Relaxed structures from a DFT study of an O vacancy holding one H in amorphous In-Hf-Zn oxide (In:Hf:Zn = 3:1:2)

They can include metastable forms and reference structures, such as a clean host or a free molecule. Learned potentials proposed many of the starting structures, and made any amorphous part.

A periodic cell (HHf10In30O84Zn20, charge +1), relaxed in r2SCAN:
145
Lattice="12.2033 0 0 0 12.2033 0 0 0 12.2033" pbc="T T T"
O 6.576 8.284 0.423
O 11.56 10.839 0.485
In 10.076 5.429 0.57
O 8.374 1.427 0.814
Zn 3.114 2.059 0.801
O 3.038 5.366 0.918
O 1.411 8.536 1.163
O 2.274 12.082 1.183
In 12.106 2.948 1.322
Hf 1.04 6.171 1.291
O 8.254 6.229 1.32
O 5.185 2.048 1.446
In 6.582 0.414 1.46
In 5.124 9.162 1.489
O 7.743 10.711 1.503
O 11.363 6.968 1.576
In 8.331 8.435 1.56
O 5.795 5.536 1.771
In 11.664 9.125 1.755
O 10.327 3.922 2.017
Zn 8.848 2.729 2.088
O 5.121 11.076 2.304
O 12.047 1.218 2.548
O 0.607 4.562 2.546
O 2.613 2.27 2.667
Hf 3.999 5.902 2.653
H 7.578 3.613 2.775
O 9.815 9.231 2.819
O 4.149 7.994 2.858
Zn 2.261 8.847 2.874
O 2.039 6.661 3.09
In 2.041 0.29 3.179
Hf 7.321 5.854 3.246
In 8.707 11.171 3.229
Zn 4.475 2.253 3.333
O 7.343 0.861 3.425
O 7.316 7.852 3.395
Zn 1.807 3.657 3.809
O 0.183 8.826 3.794
O 2.864 10.395 3.899
O 3.635 4.382 3.955
O 9.266 5.944 4.037
O 9.645 2.444 4.123
In 10.868 4.439 4.144
O 5.47 6.111 4.24
In 10.461 7.732 4.256
Hf 4.912 11.022 4.295
O 3.875 0.557 4.37
Hf 11.366 1.158 4.449
O 10.133 11.749 4.535
Hf 7.584 2.432 4.621
O 7.181 10.667 4.561
Zn 1.108 7.216 4.722
O 0.232 3.007 4.798
O 0.861 0.045 4.857
O 5.515 2.607 4.979
O 7.197 4.49 5.056
Zn 4.006 7.711 5.053
O 11.73 6.254 5.175
In 7.209 8.686 5.351
O 5.052 9.265 5.411
Hf 5.033 4.567 5.497
In 1.601 10.411 5.665
O 9.397 8.724 5.762
O 2.23 8.323 5.889
Zn 10.411 10.455 6.007
O 5.547 11.891 6.156
O 10.174 4.23 6.309
O 3.81 6.166 6.28
O 8.075 1.75 6.408
O 2.975 2.878 6.434
In 4.04 1.096 6.522
In 7.659 11.805 6.456
In 8.368 5.313 6.629
O 11.351 1.352 6.653
O 7.112 6.996 6.681
O 12.104 10.008 6.731
In 0.863 2.564 6.881
Zn 9.859 2.522 7.137
O 3.005 11.305 7.072
O 1.106 4.6 7.204
In 11.549 5.66 7.291
O 7.218 9.758 7.279
In 5.089 10.203 7.45
O 9.479 11.412 7.412
Zn 5.383 6.701 7.541
O 5.266 4.602 7.63
Zn 8.877 8.237 7.647
In 3.047 4.447 7.946
In 2.487 7.669 7.876
O 9.611 6.416 7.953
O 7.912 4.024 8.343
O 0.317 7.255 8.336
O 4.633 8.312 8.274
Zn 10.835 0.314 8.364
O 7.148 0.121 8.509
O 4.374 1.521 8.535
Zn 7.713 2.019 8.532
In 12.004 9.346 8.655
O 1.054 1.892 8.933
Zn 8.276 10.682 8.945
Zn 2.601 11.115 8.986
O 9.685 1.873 9.064
O 3.2 6.18 9.075
O 1.973 9.249 9.156
O 9.766 9.157 9.194
Zn 6.285 4.582 9.36
O 11.418 4.704 9.353
O 4.597 10.821 9.457
O 11.619 11.286 9.604
Zn 2.883 1.952 9.7
In 9.263 4.992 9.714
In 5.642 0.482 9.87
O 2.535 3.904 10.058
O 7.423 6.183 10.202
O 7.208 9.408 10.169
In 5.207 8.865 10.311
In 0.343 3.256 10.427
In 12.024 6.587 10.355
O 7.024 2.066 10.534
Zn 8.607 7.917 10.468
O 11.98 8.763 10.801
O 1.993 11.337 10.849
O 9.034 11.752 10.86
Hf 3.368 5.562 11.027
O 10.03 6.546 10.971
Hf 10.506 10.318 11.034
O 5.266 4.462 11.06
Hf 9.147 1.749 11.154
O 4.7 7.039 11.17
O 4.002 1.42 11.255
In 1.824 9.061 11.336
O 9.227 3.781 11.448
O 1.655 6.767 11.399
O 11.171 1.714 11.65
Zn 7.605 10.57 11.726
Zn 5.615 2.723 11.823
O 5.92 11.718 11.821
In 0.583 0.253 12.025
O 9.309 9.041 12.032
O 3.882 9.503 11.991
In 3.777 11.606 12.019
O 1.388 2.279 12.123
O 12.185 4.803 12.12
In 6.465 6.152 12.075

A periodic cell (HHf10In30O84Zn20, charge +1), relaxed in HSE06:
145
Lattice="12.2033 0 0 0 12.2033 0 0 0 12.2033" pbc="T T T"
O 6.563 8.284 0.461
O 11.573 10.821 0.479
In 10.085 5.433 0.574
O 8.367 1.436 0.804
Zn 3.111 2.04 0.813
O 3.059 5.406 0.902
O 1.406 8.554 1.155
O 2.299 12.098 1.195
In 12.116 2.968 1.322
Hf 1.052 6.17 1.279
O 8.264 6.243 1.313
O 5.195 2.035 1.444
In 6.589 0.413 1.46
O 11.379 6.966 1.534
In 5.1 9.177 1.477
O 7.756 10.728 1.513
In 8.324 8.444 1.565
O 5.81 5.541 1.763
In 11.656 9.106 1.753
O 10.344 3.931 2.021
Zn 8.877 2.718 2.086
O 5.139 11.062 2.326
O 12.049 1.234 2.528
O 0.645 4.564 2.518
Hf 4.016 5.913 2.648
O 2.626 2.257 2.686
H 7.59 3.617 2.788
O 9.815 9.218 2.811
O 4.159 8.001 2.853
Zn 2.255 8.833 2.874
O 2.051 6.673 3.086
In 2.075 0.284 3.192
Hf 7.344 5.861 3.235
In 8.7 11.168 3.243
Zn 4.489 2.253 3.33
O 7.362 0.871 3.416
O 7.349 7.852 3.418
Zn 1.812 3.659 3.801
O 0.159 8.793 3.78
O 2.863 10.385 3.913
O 3.646 4.396 3.953
O 9.291 5.942 4.001
O 9.652 2.447 4.125
In 10.847 4.432 4.168
O 5.494 6.106 4.217
In 10.449 7.727 4.258
Hf 4.917 11.015 4.309
O 3.885 0.55 4.389
Hf 11.384 1.16 4.429
O 10.159 11.747 4.497
Hf 7.589 2.437 4.619
O 7.187 10.679 4.585
Zn 1.091 7.204 4.718
O 0.865 0.031 4.83
O 0.224 3.017 4.792
O 5.532 2.632 4.955
O 7.222 4.5 5.066
Zn 3.987 7.731 5.054
O 11.712 6.249 5.186
In 7.214 8.691 5.361
O 5.062 9.263 5.418
Hf 5.055 4.585 5.48
In 1.601 10.412 5.672
O 9.397 8.724 5.756
O 2.214 8.317 5.901
Zn 10.413 10.465 5.99
O 5.531 11.886 6.174
O 10.157 4.234 6.32
O 3.83 6.169 6.253
O 8.062 1.744 6.409
In 4.007 1.067 6.546
O 2.952 2.845 6.47
In 7.637 11.808 6.476
O 11.364 1.355 6.643
In 8.35 5.298 6.669
O 7.12 6.997 6.686
O 12.105 10.006 6.726
In 0.851 2.575 6.895
Zn 9.854 2.505 7.116
O 2.989 11.298 7.074
O 1.1 4.604 7.193
In 11.543 5.656 7.296
O 7.2 9.76 7.28
O 9.462 11.407 7.389
Zn 5.37 6.72 7.528
In 5.088 10.203 7.455
O 5.258 4.617 7.627
Zn 8.89 8.217 7.634
In 3.041 4.465 7.923
In 2.468 7.69 7.888
O 9.612 6.398 7.96
O 0.303 7.256 8.336
O 4.613 8.328 8.27
Zn 10.81 0.303 8.357
O 7.913 4.029 8.369
O 7.139 0.107 8.522
O 4.366 1.482 8.544
Zn 7.714 2.01 8.545
In 11.986 9.339 8.644
O 1.053 1.921 8.941
Zn 8.263 10.66 8.941
Zn 2.592 11.105 8.998
O 9.678 1.864 9.058
O 3.189 6.191 9.05
O 9.747 9.146 9.191
O 1.95 9.251 9.165
Zn 6.283 4.595 9.368
O 11.427 4.707 9.359
O 4.588 10.822 9.456
O 11.599 11.257 9.577
Zn 2.892 1.979 9.703
In 9.273 4.986 9.73
In 5.642 0.475 9.878
O 2.544 3.925 10.042
O 7.438 6.175 10.23
O 7.185 9.402 10.184
In 5.193 8.877 10.302
In 0.35 3.26 10.434
In 12.023 6.587 10.352
O 7.021 2.054 10.533
Zn 8.606 7.911 10.482
O 11.97 8.757 10.788
O 1.966 11.335 10.872
O 9.04 11.742 10.862
Hf 3.372 5.579 11.009
O 10.044 6.534 10.976
Hf 10.509 10.311 11.03
O 5.26 4.471 11.065
O 4.714 7.048 11.139
Hf 9.16 1.742 11.155
O 3.999 1.415 11.259
In 1.798 9.075 11.338
O 9.248 3.771 11.446
O 1.651 6.773 11.385
O 11.177 1.696 11.648
Zn 7.607 10.57 11.731
Zn 5.616 2.723 11.819
O 5.905 11.715 11.832
O 9.295 9.048 12.032
O 3.87 9.51 11.981
In 3.764 11.607 11.999
In 0.581 0.258 12.079
O 1.382 2.277 12.13
O 12.195 4.794 12.112
In 6.457 6.171 12.078

A periodic cell (HHf10In30O84Zn20, net moment 1 μB), relaxed in r2SCAN:
145
Lattice="12.2033 0 0 0 12.2033 0 0 0 12.2033" pbc="T T T"
In 3.84 11.543 0.069
O 6.645 8.47 0.305
In 10.057 5.376 0.523
O 11.534 10.811 0.485
Zn 2.902 2.104 0.785
O 8.394 1.483 0.866
O 3.083 5.306 0.89
O 1.45 8.593 1.135
In 11.96 2.803 1.2
Hf 1.047 6.038 1.233
O 2.203 12.174 1.189
O 8.181 6.103 1.262
In 6.652 0.397 1.401
O 11.37 6.879 1.503
In 8.337 8.25 1.529
O 7.87 10.851 1.488
In 5.103 8.851 1.561
O 5.649 6.232 1.717
In 11.684 9.024 1.653
O 10.337 3.931 2.052
Zn 8.846 2.746 2.169
O 5.09 10.945 2.18
O 0.732 4.328 2.252
O 12.109 1.237 2.616
O 2.864 2.34 2.653
Hf 3.911 5.772 2.727
O 9.836 9.083 2.731
H 7.68 3.698 2.836
O 3.913 7.957 2.933
Zn 2.19 8.974 2.878
O 1.918 6.519 3.006
In 2.056 0.378 3.207
O 5.415 4.156 3.231
Hf 7.064 5.753 3.231
In 8.927 10.959 3.172
O 7.244 7.873 3.319
O 6.487 1.161 3.402
Zn 4.645 2.306 3.481
O 0.169 8.784 3.72
Zn 1.699 3.633 3.757
O 2.855 10.529 3.87
O 9.133 5.954 4.035
O 9.492 2.312 4.101
In 10.686 4.409 4.187
In 10.446 7.671 4.233
Hf 4.991 11.184 4.195
O 3.217 4.618 4.34
O 3.866 0.631 4.423
O 5.377 6.334 4.385
Hf 11.352 1.173 4.47
O 7.291 10.809 4.464
O 10.216 11.684 4.519
Zn 1.128 7.202 4.643
Hf 7.351 2.535 4.651
O 0.118 3.064 4.775
O 0.894 0.159 4.927
Zn 4.023 7.792 5.019
O 7.136 4.533 5.106
O 11.721 6.219 5.117
In 7.212 8.742 5.242
O 5.09 9.395 5.286
O 5.438 2.619 5.497
Hf 4.885 4.625 5.452
O 9.426 8.771 5.691
In 1.687 10.512 5.692
O 2.213 8.383 5.811
Zn 10.473 10.443 6.048
O 5.615 11.922 6.133
O 10.118 4.241 6.304
O 8.063 1.77 6.353
O 3.751 6.28 6.412
In 7.731 11.834 6.417
In 4.161 1.16 6.612
O 2.909 2.806 6.629
In 8.335 5.369 6.608
O 11.33 1.38 6.667
O 7.157 7.102 6.668
O 12.188 10.143 6.791
In 0.849 2.548 6.904
Zn 9.809 2.518 7.113
O 3.089 11.319 7.1
O 1.059 4.585 7.241
O 7.281 9.792 7.179
In 11.537 5.699 7.251
In 5.138 10.212 7.366
O 9.543 11.449 7.427
Zn 5.424 6.743 7.479
Zn 8.827 8.291 7.594
O 5.23 4.69 7.666
In 2.521 7.69 7.804
In 3.024 4.515 7.946
O 9.603 6.466 7.916
O 4.659 8.335 8.227
O 7.91 4.03 8.318
O 0.312 7.296 8.297
Zn 10.89 0.35 8.414
O 7.179 0.136 8.466
Zn 7.7 2.037 8.51
O 4.363 1.424 8.699
In 12.063 9.389 8.679
Zn 8.327 10.739 8.945
O 1.019 1.875 8.985
Zn 2.722 11.104 9.009
O 9.691 1.879 9.076
O 3.046 6.221 9.13
O 2.015 9.252 9.147
O 9.838 9.198 9.164
Zn 6.281 4.666 9.312
O 11.393 4.745 9.28
O 4.693 10.768 9.398
In 9.271 4.98 9.674
O 11.687 11.371 9.734
Zn 2.881 1.92 9.808
In 5.707 0.372 9.889
O 2.597 3.883 10.069
O 7.44 6.193 10.14
O 7.269 9.376 10.054
In 0.402 3.368 10.337
In 12.025 6.616 10.323
In 5.242 8.885 10.275
Zn 8.653 7.912 10.38
O 7.052 2.003 10.502
O 12.016 8.776 10.803
O 8.991 11.708 10.847
O 10.022 6.545 10.937
O 2.16 11.327 10.874
Hf 3.39 5.577 11.019
Hf 10.473 10.302 11.046
O 5.322 4.487 11.073
O 4.734 7.048 11.09
Hf 9.137 1.712 11.155
In 1.899 9.03 11.323
O 9.241 3.756 11.409
O 1.651 6.732 11.419
O 4.043 1.479 11.515
Zn 5.627 2.69 11.665
In 0.568 0.161 11.816
O 11.065 1.56 11.789
Zn 7.558 10.387 11.765
O 5.945 11.656 11.796
O 1.288 2.214 11.966
O 12.117 4.761 11.98
In 6.477 6.199 12.006
O 9.322 8.988 12.042
O 3.933 9.443 12.015

A periodic cell (HHf10In30O84Zn20, net moment 1 μB), relaxed in HSE06:
145
Lattice="12.2033 0 0 0 12.2033 0 0 0 12.2033" pbc="T T T"
In 3.812 11.586 0.013
O 6.631 8.461 0.364
In 10.073 5.377 0.526
O 11.538 10.781 0.479
Zn 2.875 2.123 0.782
O 8.349 1.522 0.853
O 3.101 5.329 0.875
O 1.447 8.634 1.12
In 11.955 2.812 1.196
Hf 1.062 6.033 1.219
O 2.208 12.177 1.188
O 8.205 6.108 1.256
In 6.638 0.412 1.407
O 11.394 6.878 1.47
In 8.335 8.228 1.539
In 5.061 8.939 1.52
O 7.867 10.896 1.5
O 5.691 6.131 1.722
In 11.684 9.007 1.661
O 10.356 3.936 2.054
Zn 8.864 2.746 2.172
O 0.776 4.32 2.216
O 5.092 10.963 2.204
O 12.125 1.253 2.609
O 2.875 2.317 2.658
Hf 3.937 5.775 2.721
O 9.83 9.07 2.723
H 7.696 3.71 2.868
O 3.957 7.955 2.888
Zn 2.195 8.926 2.877
O 1.938 6.552 2.988
In 2.076 0.364 3.204
Hf 7.085 5.75 3.248
In 8.911 10.928 3.183
O 5.43 4.132 3.293
O 6.509 1.189 3.402
O 7.293 7.845 3.359
Zn 4.66 2.282 3.477
Zn 1.704 3.623 3.742
O 0.143 8.745 3.711
O 2.855 10.505 3.873
O 9.165 5.936 4.008
O 9.501 2.325 4.11
In 10.663 4.392 4.213
In 10.431 7.657 4.236
Hf 4.978 11.164 4.213
O 3.215 4.632 4.322
O 3.864 0.617 4.435
O 5.371 6.332 4.377
Hf 11.371 1.168 4.458
O 7.291 10.802 4.482
O 10.229 11.684 4.473
Zn 1.111 7.177 4.643
Hf 7.348 2.551 4.661
O 0.116 3.068 4.771
O 0.894 0.127 4.892
Zn 4.024 7.784 5.012
O 7.147 4.548 5.134
O 11.703 6.213 5.133
In 7.213 8.738 5.258
O 5.094 9.38 5.295
Hf 4.883 4.618 5.44
O 5.445 2.616 5.522
O 9.426 8.769 5.683
In 1.689 10.501 5.69
O 2.212 8.368 5.808
Zn 10.481 10.452 6.02
O 5.603 11.915 6.139
O 10.106 4.244 6.323
O 8.062 1.761 6.356
O 3.748 6.267 6.408
In 7.712 11.832 6.425
In 4.163 1.167 6.611
O 11.356 1.382 6.659
O 2.91 2.81 6.652
In 8.32 5.351 6.659
O 7.166 7.099 6.677
O 12.19 10.122 6.776
In 0.851 2.569 6.915
Zn 9.816 2.5 7.094
O 3.083 11.307 7.085
O 1.058 4.596 7.243
O 7.261 9.793 7.183
In 11.533 5.701 7.258
In 5.129 10.214 7.364
O 9.528 11.436 7.395
Zn 5.415 6.752 7.471
Zn 8.841 8.276 7.58
O 5.233 4.708 7.678
In 2.51 7.707 7.805
In 3.026 4.549 7.927
O 9.605 6.453 7.925
O 4.642 8.347 8.216
O 0.303 7.304 8.296
Zn 10.857 0.334 8.401
O 7.921 4.036 8.352
O 7.179 0.123 8.468
Zn 7.716 2.028 8.521
O 4.358 1.385 8.695
In 12.048 9.389 8.666
Zn 8.309 10.714 8.94
O 1.03 1.921 8.984
Zn 2.714 11.1 9.002
O 9.691 1.865 9.076
O 3.048 6.243 9.12
O 1.998 9.256 9.148
O 9.81 9.185 9.164
Zn 6.289 4.677 9.325
O 11.409 4.763 9.287
O 4.684 10.774 9.389
In 9.29 4.979 9.694
O 11.655 11.336 9.699
Zn 2.894 1.948 9.791
In 5.718 0.364 9.881
O 2.612 3.913 10.058
O 7.238 9.375 10.083
O 7.457 6.19 10.174
In 0.449 3.414 10.328
In 12.024 6.63 10.32
In 5.223 8.897 10.255
Zn 8.645 7.907 10.399
O 7.048 1.996 10.495
O 12.005 8.775 10.783
O 8.987 11.697 10.848
O 10.038 6.538 10.945
O 2.118 11.345 10.87
Hf 3.401 5.605 11.01
Hf 10.467 10.293 11.04
O 5.32 4.505 11.075
O 4.748 7.072 11.088
Hf 9.145 1.702 11.167
In 1.871 9.056 11.317
O 9.28 3.744 11.404
O 1.65 6.743 11.409
O 4.025 1.505 11.511
Zn 5.627 2.699 11.653
Zn 7.558 10.393 11.784
O 5.919 11.673 11.801
In 0.555 0.161 11.878
O 11.039 1.498 11.856
O 1.258 2.216 11.96
O 12.129 4.759 11.972
In 6.476 6.213 12.018
O 9.294 8.996 12.045
O 3.914 9.484 11.982

A periodic cell (HHf10In30O84Zn20, charge -1), relaxed in r2SCAN:
145
Lattice="12.2033 0 0 0 12.2033 0 0 0 12.2033" pbc="T T T"
In 3.76 11.764 0.047
O 6.566 8.322 0.412
O 11.486 10.856 0.46
In 9.994 5.402 0.556
Zn 2.939 2.882 0.662
O 8.485 1.418 0.819
O 3.002 5 0.916
O 1.368 8.621 1.142
In 11.951 2.892 1.251
Hf 0.94 6.101 1.284
O 8.196 6.203 1.316
O 2.074 11.786 1.255
In 6.544 0.613 1.416
In 5.022 9.078 1.448
O 7.691 10.822 1.481
O 11.327 6.94 1.587
In 8.277 8.402 1.603
In 11.626 9.14 1.732
O 5.715 5.59 1.771
O 10.272 3.909 1.996
Zn 8.884 2.596 2.249
O 5.04 10.995 2.239
O 2.751 2.292 2.5
O 0.566 4.46 2.467
O 12.084 1.238 2.56
Hf 3.924 5.811 2.717
O 4.058 7.92 2.825
Zn 2.228 8.892 2.849
O 9.781 9.222 2.804
Zn 4.655 2.025 2.896
H 7.797 3.702 2.867
O 1.964 6.631 2.971
In 2.087 0.351 3.139
In 8.702 11.254 3.173
Hf 7.185 5.706 3.295
O 7.27 7.747 3.401
O 7.429 0.916 3.455
O 5.65 3.414 3.684
Zn 1.749 3.554 3.726
O 0.168 8.808 3.763
O 2.889 10.403 3.916
O 9.235 5.912 4.03
O 3.312 4.531 4.14
O 9.711 2.432 4.167
In 10.811 4.393 4.156
In 10.443 7.676 4.205
Hf 4.908 11.003 4.239
O 4.007 0.624 4.263
O 5.341 6.054 4.292
Hf 11.377 1.147 4.46
O 7.202 10.649 4.498
O 10.192 11.701 4.483
Hf 7.35 2.515 4.686
Zn 1.124 7.213 4.671
O 0.944 0.089 4.841
O 0.256 2.989 4.819
O 11.753 6.233 5.139
Zn 4.064 7.603 5.079
O 7.204 4.559 5.171
In 7.248 8.673 5.298
O 5.078 9.206 5.355
Hf 4.873 4.288 5.461
O 9.433 8.694 5.736
In 1.64 10.438 5.665
O 2.247 8.313 5.845
O 5.717 2.457 5.97
Zn 10.429 10.415 5.971
O 5.565 11.795 6.122
O 10.222 4.247 6.338
O 8.214 1.722 6.377
O 3.768 6.134 6.393
In 7.693 11.824 6.39
O 3.069 2.89 6.493
In 4.188 1.102 6.605
In 8.401 5.332 6.647
O 11.429 1.316 6.654
O 7.178 7.055 6.722
O 12.137 10.039 6.729
In 0.941 2.546 6.874
O 3.051 11.291 7.038
Zn 9.918 2.491 7.055
O 1.118 4.576 7.248
O 7.273 9.76 7.239
In 11.587 5.68 7.273
In 5.131 10.107 7.379
O 9.51 11.387 7.383
Zn 5.434 6.626 7.47
Zn 8.845 8.243 7.636
O 5.219 4.642 7.775
In 2.525 7.698 7.853
In 3.055 4.519 7.995
O 9.648 6.441 7.957
O 0.334 7.285 8.335
O 4.668 8.232 8.262
O 7.169 0.14 8.436
Zn 10.842 0.307 8.355
Zn 7.736 2.043 8.409
O 7.925 4.05 8.359
O 4.206 1.268 8.719
In 12.044 9.378 8.657
O 1.049 1.908 8.946
Zn 8.282 10.688 8.909
O 9.711 1.869 9.037
Zn 2.726 11.179 8.98
O 3.018 6.234 9.187
O 9.777 9.156 9.199
O 2.01 9.302 9.161
O 11.428 4.748 9.337
Zn 6.304 4.613 9.39
O 4.683 10.73 9.357
O 11.625 11.294 9.63
In 9.28 5.026 9.691
In 5.701 0.364 9.841
Zn 2.837 1.929 9.882
O 2.561 3.892 10.116
O 7.428 6.214 10.222
O 7.215 9.419 10.166
In 5.202 8.863 10.302
In 0.267 3.248 10.386
In 12.05 6.607 10.363
O 7.027 2.018 10.479
Zn 8.601 7.927 10.485
O 12.011 8.778 10.8
O 2.11 11.498 10.829
O 8.988 11.73 10.814
O 10.042 6.564 10.976
Hf 10.452 10.306 11.013
Hf 9.119 1.744 11.115
O 5.298 4.475 11.113
Hf 3.352 5.573 11.052
O 4.667 7.064 11.244
In 1.843 9.16 11.349
O 9.206 3.776 11.39
O 1.653 6.729 11.523
O 3.944 1.656 11.597
O 11.129 1.675 11.626
Zn 5.655 2.672 11.747
Zn 7.552 10.563 11.758
O 5.857 11.733 11.773
O 3.869 9.595 11.95
In 0.575 0.223 12.017
O 1.287 2.276 12.083
O 12.099 4.774 12.073
In 6.461 6.161 12.098
O 9.301 9.029 12.075

A periodic cell (HHf10In30O84Zn20, charge -1), relaxed in HSE06:
145
Lattice="12.2033 0 0 0 12.2033 0 0 0 12.2033" pbc="T T T"
In 3.76 11.783 0.036
O 11.51 10.836 0.448
O 6.567 8.318 0.452
In 9.999 5.395 0.557
Zn 2.92 2.88 0.675
O 8.46 1.454 0.806
O 3.017 5.011 0.9
O 1.369 8.658 1.121
In 11.943 2.901 1.251
Hf 0.948 6.075 1.269
O 8.205 6.202 1.311
O 2.106 11.813 1.269
In 6.559 0.603 1.423
In 4.996 9.077 1.422
O 11.344 6.931 1.54
O 7.707 10.869 1.487
In 8.283 8.385 1.607
In 11.622 9.111 1.722
O 5.73 5.586 1.768
O 10.279 3.917 2.009
Zn 8.899 2.587 2.263
O 5.052 10.951 2.263
O 0.598 4.443 2.44
O 12.085 1.246 2.54
O 2.768 2.286 2.513
Hf 3.937 5.813 2.705
O 4.062 7.912 2.802
Zn 2.222 8.868 2.841
O 9.782 9.202 2.789
Zn 4.677 2.01 2.888
H 7.811 3.702 2.908
O 1.968 6.634 2.957
In 2.118 0.352 3.152
In 8.696 11.248 3.191
Hf 7.2 5.712 3.295
O 7.301 7.745 3.422
O 7.459 0.927 3.461
O 5.661 3.41 3.686
Zn 1.757 3.554 3.725
O 0.142 8.763 3.743
O 2.884 10.379 3.929
O 9.25 5.91 4.011
O 3.326 4.537 4.132
O 9.728 2.433 4.184
In 10.787 4.385 4.185
In 10.433 7.67 4.211
Hf 4.901 10.985 4.247
O 4.013 0.607 4.264
O 5.352 6.057 4.272
Hf 11.401 1.146 4.446
O 10.218 11.697 4.445
O 7.212 10.654 4.523
Hf 7.339 2.518 4.69
Zn 1.108 7.195 4.666
O 0.95 0.072 4.817
O 0.256 2.994 4.818
O 11.734 6.225 5.15
Zn 4.056 7.604 5.082
O 7.206 4.567 5.182
In 7.252 8.674 5.307
O 5.088 9.195 5.36
Hf 4.886 4.311 5.45
O 9.433 8.696 5.729
In 1.65 10.437 5.673
O 2.24 8.292 5.858
O 5.699 2.47 5.972
Zn 10.437 10.423 5.951
O 5.555 11.794 6.131
O 8.192 1.717 6.384
O 10.205 4.253 6.351
O 3.795 6.109 6.368
In 7.675 11.821 6.404
O 3.044 2.868 6.532
In 4.192 1.108 6.613
O 11.441 1.321 6.647
In 8.383 5.319 6.68
O 7.183 7.053 6.724
O 12.144 10.029 6.713
In 0.929 2.564 6.891
Zn 9.911 2.476 7.022
O 3.051 11.28 7.029
O 1.112 4.589 7.241
O 7.257 9.756 7.241
In 11.58 5.682 7.28
In 5.126 10.107 7.375
O 9.495 11.379 7.355
Zn 5.427 6.636 7.471
Zn 8.857 8.231 7.623
O 5.213 4.654 7.797
In 2.506 7.729 7.871
In 3.05 4.546 7.973
O 9.647 6.429 7.96
Zn 10.813 0.302 8.342
O 0.319 7.299 8.334
O 4.648 8.243 8.251
O 7.166 0.126 8.443
Zn 7.745 2.037 8.422
O 7.933 4.059 8.382
In 12.035 9.384 8.643
O 4.179 1.206 8.731
Zn 8.268 10.666 8.906
O 1.041 1.947 8.957
O 9.706 1.863 9.033
Zn 2.738 11.194 8.985
O 3.011 6.253 9.168
O 9.756 9.15 9.201
O 1.991 9.324 9.164
O 11.439 4.764 9.347
O 4.685 10.721 9.347
Zn 6.311 4.629 9.401
O 11.601 11.271 9.596
In 9.294 5.032 9.702
In 5.706 0.347 9.837
Zn 2.842 1.96 9.878
O 2.578 3.915 10.097
O 7.19 9.413 10.184
O 7.443 6.214 10.25
In 5.185 8.869 10.289
In 0.266 3.261 10.396
In 12.047 6.626 10.358
O 7.022 2.008 10.466
Zn 8.598 7.927 10.501
O 12.01 8.784 10.784
O 8.994 11.726 10.82
O 2.085 11.499 10.854
Hf 3.351 5.589 11.036
O 10.056 6.557 10.985
Hf 10.457 10.305 11.006
Hf 9.128 1.742 11.118
O 5.301 4.492 11.12
O 4.675 7.079 11.233
In 1.816 9.231 11.349
O 9.225 3.774 11.38
O 1.636 6.702 11.513
O 3.94 1.67 11.603
O 11.126 1.659 11.646
Zn 5.651 2.677 11.718
Zn 7.557 10.56 11.769
O 5.843 11.74 11.769
O 3.86 9.611 11.933
In 0.577 0.236 12.084
O 1.276 2.278 12.083
O 12.092 4.742 12.075
In 6.455 6.175 12.104
O 9.288 9.043 12.078
